[r2SCAN] LaRhSi2Tl4 (space group P4/mmm, no. 123): mean atomic volume = 24.0 Å³/atom
[BEEF-vdW] Br2Sn (space group P-3m1, no. 164): VRH shear modulus G = 5.83 GPa, Hill Young's modulus E_H = 15.11 GPa, elastic tensor component C11 = 28.26 GPa, elastic tensor component C12 = 9.18 GPa, elastic tensor component C13 = 7.33 GPa
[HSE06+D3] CSe2 (space group Pnma, no. 62): calculated minimum direct energy gap = 3.437 eV
[PBEsol] Sb2S3, sheet: electron affinity (EA) = 4.25 eV
[rev-vdW-DF2] GaAlSe3 (space group Cmc21), +2% uniaxial strain along [001]: average electron effective mass = 0.13 mₑ
[SCAN] Al3GaN4 (space group Pm-3m, no. 221): mean atomic volume = 8.5 Å³/atom
[PBEsol+D3(BJ)] Ba4ISbTe2 (space group F222, no. 22): calculated band gap = 0.32 eV
[r²SCAN+D3(BJ)] COSe (space group R3m), +1.5% biaxial strain in the (10-10) plane (remark: doubtful): average electron effective mass = 1.56 mₑ
[PBEsol] Al4Co8HfNb3 (space group Pm-3m, no. 221): total magnetic moment per atom = 0.43 μB/atom
[MVS] AuCs5O2Te (space group P4/mmm, no. 123) (remark: doubtful): harmonic average of the effective mass of holes over crystal directions = 1.918 mₑ
[r2SCAN] Cs2Rh2NiS4 (space group Cmme), -0.8% biaxial strain in the (001) plane: calculated band gap = 0.31 eV
[PBEsol] AlFe4Hf5 (space group P4/mmm, no. 123): calculated band gap = 0.00 eV